Calculated properties

Within r2SCAN, a freestanding 1.1-nm-thick (100)-oriented thin film of cubic molybdenum (Mo) in Im-3m, No. 229 (7 atomic layers, with 10.1 H atoms/nm² adsorbed in an ordered layer on the top face, 300 K, current along [001]) (remark: not checked against measurements) is found to have a ballistic conductance per unit width for a Fermi level shift of -0.2 eV of 11.2 G₀/nm, a ballistic conductance per unit width for a Fermi level shift of -0.1 eV of 11.6 G₀/nm, a ballistic conductance per unit width for a Fermi level shift of +0.1 eV of 13.0 G₀/nm and a ballistic conductance per unit width for a Fermi level shift of +0.2 eV of 12.9 G₀/nm. A freestanding 1.91-nm-thick (110)-oriented thin film of cubic AlIr in Pm-3m, No. 221 (9 atomic layers, 300 K, current along [1-10]) was studied in r2SCAN (remark: not checked against measurements), where its ballistic conductance per unit width for a Fermi level shift of -0.2 eV equals 6.94 G₀/nm, its ballistic conductance per unit width for a Fermi level shift of -0.1 eV equals 6.79 G₀/nm, its ballistic conductance per unit width for a Fermi level shift of +0.1 eV equals 6.81 G₀/nm and its ballistic conductance per unit width for a Fermi level shift of +0.2 eV equals 7.09 G₀/nm. A freestanding 0.63-nm-thick (100)-oriented thin film of cubic tungsten (W) in Im-3m, No. 229 (4 atomic layers, 300 K, current along [001]) was studied in r2SCAN (remark: not checked against measurements; magnetic here, unlike the bulk, perhaps spuriously; functionals differ widely on its moments), where its ballistic conductance per unit width for a Fermi level shift of -0.2 eV equals 8.18 G₀/nm, its ballistic conductance per unit width for a Fermi level shift of -0.1 eV equals 8.07 G₀/nm, its ballistic conductance per unit width for a Fermi level shift of +0.1 eV equals 8.22 G₀/nm and its ballistic conductance per unit width for a Fermi level shift of +0.2 eV equals 9.07 G₀/nm. A freestanding 0.59-nm-thick (101)-oriented thin film of tetragonal molybdenum disilicide (MoSi2) in I4/mmm, No. 139 (6 atomic layers, both faces Si-terminated and cut 0.99 Å above the next Mo layer, with 7.4 H atoms/nm² adsorbed in an ordered layer on the top face, 300 K, current along [1-1-1]) was studied in RPBE on rescaled r2SCAN geometries (remark: not checked against measurements), where its width-normalised Sharvin conductance G_Sh/W equals 2.79 G₀/nm, its Sharvin conductance per unit area equals 0.362 ×10¹⁵ S/m², its bulk-normalized ballistic conductance per area equals 2.49, its electrical conductivity normalized to the bulk value for the same constant relaxation time equals 1.33 and its ballistic conductance relative to the clean film along the same crystal direction equals 0.609. A freestanding 2.32-nm-thick (100)-oriented thin film of cubic copper (Cu) in Fm-3m, No. 225 (13 atomic layers, 300 K, current along [011]) was studied in r2SCAN (remark: not checked against measurements), where its width-normalised Sharvin conductance G_Sh/W equals 33.9 G₀/nm, its Sharvin conductance per unit area equals 1.13 ×10¹⁵ S/m², its bulk-normalized ballistic conductance per area equals 0.963 and its electrical conductivity normalized to the bulk value for the same constant relaxation time equals 0.914. Within r2SCAN, a free-standing 1.11 nm thick (111) film of Ir in Fm-3m (5 atomic layers, with 7.8 F atoms/nm² adsorbed in an ordered layer on the top face, 300 K, current along [1-21]) (remark: not checked against measurements) is found to have a width-normalised Sharvin conductance G_Sh/W of 21.1 G₀/nm, a Sharvin conductance per unit area of 1.47 ×10¹⁵ S/m², a bulk-normalized ballistic conductance per area of 0.740 and an electrical conductivity normalized to the bulk value for the same constant relaxation time of 0.556. Within RPBE on rescaled r2SCAN geometries, a freestanding 0.67-nm-thick (110)-oriented thin film of cubic rhodium (Rh) in Fm-3m, No. 225 (5 atomic layers, with 9.8 Cl atoms/nm² adsorbed in an ordered layer on the top face, 300 K, current along [1-10]) (remark: not checked against measurements; functionals differ widely on its moments; the adsorbed atoms are so close that they probably repel and overlap) is found to have a ballistic conductance per unit width for a Fermi level shift of -0.2 eV of 13.6 G₀/nm, a ballistic conductance per unit width for a Fermi level shift of -0.1 eV of 13.8 G₀/nm, a ballistic conductance per unit width for a Fermi level shift of +0.1 eV of 15.2 G₀/nm and a ballistic conductance per unit width for a Fermi level shift of +0.2 eV of 15.2 G₀/nm. Within r2SCAN, a freestanding 0.46-nm-thick (112)-oriented thin film of tetragonal titanium trialuminide (Al3Ti) in I4/mmm, No. 139 (D022 structure, 2 atomic layers, 300 K, current along [11-1]) (remark: not checked against measurements; magnetic here, unlike the bulk, perhaps spuriously; functionals differ widely on its moments) is found to have a width-normalised Sharvin conductance G_Sh/W of 2.22 G₀/nm, a Sharvin conductance per unit area of 0.377 ×10¹⁵ S/m², a bulk-normalized ballistic conductance per area of 0.731, an electrical conductivity normalized to the bulk value for the same constant relaxation time of 0.588 and a percentage of ballistic conductance from the spin channel that dominates transport of 50 %.